First-principles data

Cu3NbSe3S (R3m)
functional: r2SCAN meta-GGA
highest electromechanical coupling k² in the thickness-shear mode: 1.1 %
maximum e_31,f: 0.15 C/m²
largest piezoelectric energy harvesting (PEH) figure of merit: 0.34 GPa

ZrOTe (P4/nmm), electrons
functional: r2SCAN+SOC
remark: The undoped crystal's own electrons and holes change the coefficient by 10 μV/K or more up to 10¹⁸ per cm³ at 600 K and up to 10²⁰ at 900 K, and the second set's often at heavier doping and lower temperature too. Those values, of which some even have their sign reversed, hang on the gap, and on giving electrons and holes the same relaxation time. r2SCAN usually makes a gap too narrow. HSE06 gives these bands a gap of 1.03 eV
S (900 K, doping 1e+18 cm⁻³): 179 μV/K
S (900 K, doping 1e+19 cm⁻³): -161 μV/K
S (900 K, doping 1e+20 cm⁻³): -390 μV/K
S (900 K, doping 1e+21 cm⁻³): -211 μV/K

tetragonal CdAg2SiTe4 (I-42m, #121)
functional: r2SCAN+SOC
remark: The undoped crystal's own electrons and holes change the coefficient by 10 μV/K or more up to 10¹⁸ per cm³ at 600 K and up to 10¹⁹ at 900 K, and the second set's often at heavier doping and lower temperature too. Those values, of which some even have their sign reversed, hang on the gap, and on giving electrons and holes the same relaxation time. r2SCAN usually makes a gap too narrow. HSE06 gives these bands a gap of 0.90 eV
intrinsic Seebeck coefficient along the a axis at room temperature: -551 μV/K
intrinsic Seebeck coefficient along the a axis at 600 K: -312 μV/K
intrinsic Seebeck coefficient along the a axis at 900 K: -220 μV/K
c-axis Seebeck coefficient α_c (undoped, T = 300 K): -586 μV/K
c-axis Seebeck coefficient α_c (undoped, T = 600 K): -283 μV/K
c-axis Seebeck coefficient α_c (undoped, T = 900 K): -180 μV/K

orthorhombic InLa2SbO7 (Imma, #74)
functional: r2SCAN meta-GGA
static relative permittivity: 17.2

TiS3 (Cmcm), holes
functional: r2SCAN+SOC
remark: The undoped crystal's own electrons and holes change the coefficient by 10 μV/K or more up to 10¹⁹ per cm³ at 600 K and up to 10¹⁹ at 900 K, and the second set's often at heavier doping and lower temperature too. Those values hang on the gap, and on giving electrons and holes the same relaxation time. r2SCAN usually makes a gap too narrow. HSE06 gives these bands a gap of 1.00 eV
S (300 K, doping 1e+18 cm⁻³): 477 μV/K
S (300 K, doping 1e+19 cm⁻³): 283 μV/K
S (300 K, doping 1e+20 cm⁻³): 115 μV/K
S (300 K, doping 1e+21 cm⁻³): 53 μV/K

trigonal silver zinc iron fluoride (AgZnFeF6) (P-31c, #163), at 300 K
functional: r2SCAN+U
κ_lat: 1.6 W m-1 K-1
isotopically pure lattice thermal conductivity: 1.6 W m-1 K-1
phonon thermal conductivity κ_ph in grains of size 100 nm: 1.4 W m-1 K-1
phonon thermal diffusivity D_ph: 0.61 mm²/s
volumetric heat capacity at constant volume: 2.61 MJ/(m³ K)
heat-capacity-weighted anharmonic phonon linewidth as a percentage of frequency: 5.3

orthorhombic Ca3PN (Pnma, #62)
functional: r2SCAN meta-GGA
vibrational free energy F_vib at T = 50 K: 43 meV per atom
vibrational free energy F_vib at T = 100 K: 40 meV per atom
vibrational free energy F_vib at T = 200 K: 26 meV per atom
vibrational free energy F_vib at T = 298 K: 3 meV per atom
vibrational free energy F_vib at T = 600 K: -110 meV per atom
vibrational free energy F_vib at T = 1000 K: -317 meV per atom

monoclinic InCuTeS (Cc, #9)
functional: r2SCAN+rVV10
E_f: -0.46 eV atom⁻¹

monoclinic MgAsS3 (C2/m, #12), conduction electrons
functional: HSE06+SOC
highest power factor normalised by the relaxation time at room temperature: 15 ×10¹⁰ W/(m K² s)
highest power factor normalised by the relaxation time at 600 K: 39 ×10¹⁰ W/(m K² s)
highest power factor normalised by the relaxation time at 900 K: 62 ×10¹⁰ W/(m K² s)

beta-HfB2O5
functional: r2SCAN meta-GGA
high-frequency dielectric constant: 3.78
ionic dielectric constant: 7.15
optical index n: 1.94
birefringence: 0.027
sub-gap reflectivity R: 0.103
electronic polarizability: 7.80 Å³ per formula unit

orthorhombic Bi2SiO5 (Cmc21, #36)
functional: r2SCAN meta-GGA
Kurtz–Perry effective second-harmonic generation coefficient d_KP: 1.90 pm/V
maximum SHG coefficient d for parallel pump and harmonic polarizations: 3.35 pm/V
Miller's ratio: 0.042 pm/V

L12 Pt3Ti
functional: r2SCAN meta-GGA
plasma frequency: 2.6 eV
root mean square electron velocity on the Fermi surface: 0.38 ×10⁶ m/s
density of states at the Fermi level for both spins: 0.26 per eV per atom
electron-phonon coupling strength: 0.10
transport electron-phonon coupling constant: 0.09
phonon energy at which the cumulative transport electron-phonon coupling reaches half its total: 14 meV

orthorhombic barium iron oxide (BaFe2O4) (Cmc21, #36)
functional: HSE06 hybrid DFT
high-frequency dielectric constant: 3.91
optical index n: 1.98
birefringence: 0.075
sub-gap reflectivity R: 0.108
electronic polarizability: 12.8 Å³ per formula unit

Y(HCO2)3 (R3m)
functional: r2SCAN meta-GGA
remark: signs depend on the cell's orientation
piezoelectric constant e15: -0.15 C/m²
piezoelectric constant e22: 0.20 C/m²
piezoelectric constant e31: -0.06 C/m²
piezoelectric constant e33: -0.35 C/m²

monoclinic OsPS (P21/c, #14), at 300 K
functional: r2SCAN meta-GGA
κ_lat: 42 W m-1 K-1
isotopically pure lattice thermal conductivity: 43 W m-1 K-1
phonon thermal conductivity κ_ph in grains of size 100 nm: 17 W m-1 K-1
phonon thermal diffusivity D_ph: 19 mm²/s
volumetric heat capacity at constant volume: 2.25 MJ/(m³ K)
heat-capacity-weighted anharmonic phonon linewidth as a percentage of frequency: 0.30

tetragonal potassium aluminum telluride (KAlTe2) (I4/mcm, #140), at 300 K
functional: r2SCAN+rVV10
median mean free path of heat carriers: 14 nm
median group velocity of heat-carrying phonons: 1.7 km s⁻¹
median lifetime of the phonons responsible for heat conduction: 8.7 ps